crystal  space group  case  functional  remark  formation energy [eV]
orthorhombic TiTaAl4  Amm2  neutral titanium vacancy, relative to the pure elements, supercell of 36 atoms  PBEsol  -  2.05
Ge2BiSb3Te8  Pm  neutral Ge interstitial, 28-atom cell, from the pure elements  PBEsol  -  1.12
chlorargyrite (AgCl)  -  neutral silver vacancy, 32-atom supercell, Ag-rich conditions  PBE  doubtful: it includes the strain energy of another functional's geometry  0.25
rhombohedral LiNbO3  R3c  neutral niobium vacancy, relative to the pure elements, supercell of 40 atoms  MACE-MPA-0+D3(BJ) (machine-learned potential)  -  15.98
rhombohedral NaBiTi2O6  R3  neutral bismuth vacancy, relative to the pure elements, supercell of 40 atoms  PBEsol  -  5.48
trigonal PtSTe  P-3m1  neutral antisite sulfur on the tellurium sublattice, relative to the pure elements, supercell of 24 atoms  MACE-MPA-0 (machine-learned potential)  doubtful: it includes the strain energy of another functional's geometry  -0.22
rhombohedral GeP3  R-3m  neutral germanium vacancy, 32-atom supercell, Ge-rich conditions  PBE  doubtful: it includes the strain energy of another functional's geometry  0.97
orthorhombic ordered W0.25Mo0.75S2  Pmm2  neutral antisite tungsten on the molybdenum sublattice (site 3 of 3), relative to the pure elements, supercell of 24 atoms  optB88-vdW  doubtful: it includes the strain energy of another functional's geometry  0.11
orthorhombic ordered Ba0.5Sr0.5NbO3  Cmmm  neutral oxygen vacancy (site 2 of 2), relative to the pure elements, supercell of 30 atoms  PBEsol  -  6.49
FeOF  Pmn21  neutral F vacancy, 24-atom cell, from the pure elements  PBEsol  -  3.85
triclinic ordered Mg2Cd0.5Zn0.5As2  P1  neutral arsenic vacancy (next to 1 Cd, 4 Mg and 2 Zn), relative to the pure elements, supercell of 30 atoms  PET-OMAD-S (machine-learned potential)  -  1.95
tetragonal SrAg2Si2  I4/mmm  neutral antisite silver on the silicon sublattice, relative to the pure elements, supercell of 25 atoms  PBEsol  -  0.88
cubic Zr4C3N  Pm-3m  neutral zirconium vacancy (next to 4 C and 2 N), relative to the pure elements, supercell of 32 atoms  PBEsol  -  7.42
rocksalt ZrN  Fm-3m  neutral nitrogen vacancy, 32-atom supercell, N-rich conditions  vdW-DF-cx  doubtful: it includes the strain energy of another functional's geometry  3.71
tetragonal LaYCuO4  I4mm  neutral native yttrium interstitial, relative to the pure elements, supercell of 35 atoms  PET-OMat-S (machine-learned potential)  -  -1.65
triclinic ordered PtS0.8Se1.2  P1  neutral platinum vacancy (site 1 of 5), relative to the pure elements, supercell of 30 atoms  PET-OMAD-S (machine-learned potential)  doubtful: it includes the strain energy of another functional's geometry  3.24
monoclinic ordered MoSe0.25Te1.75  Pm  neutral tellurium vacancy (site 7 of 7), relative to the pure elements, supercell of 24 atoms  r2SCAN  doubtful: it includes the strain energy of another functional's geometry  2.84
trigonal ordered Ga2.5Al0.5N2P  P3m1  neutral gallium vacancy (site 1 of 5), relative to the pure elements, supercell of 36 atoms  PBE  -  -0.12
tetragonal Ba2ZrSnO6  P4/mmm  neutral oxygen vacancy (next to 2 Sn), relative to the pure elements, supercell of 30 atoms  PBEsol  -  4.50
PbWO4  C2/c  neutral W vacancy, 24-atom cell, from the pure elements  PBEsol  doubtful: it includes the strain energy of another functional's geometry  12.89
trigonal ordered Ga0.75Al0.25As0.5Sb0.5  P3m1  neutral gallium vacancy (next to 1 As and 3 Sb), relative to the pure elements, supercell of 32 atoms  MACE-MPA-0 (machine-learned potential)  -  1.57
rhombohedral Ca2NI  R-3m  neutral calcium vacancy, relative to the pure elements, supercell of 28 atoms  LDA  doubtful: it includes the strain energy of another functional's geometry  5.71
zincblende GaAs  -  neutral antisite arsenic on the gallium sublattice, 32-atom supercell, Ga-rich conditions  MACE-MPA-0+D3(BJ) (machine-learned potential)  -  2.30
tetragonal Ba3HfPb2O9  P4/mmm  neutral oxygen vacancy (site 2 of 4), relative to the pure elements, supercell of 30 atoms  PBE  -  2.62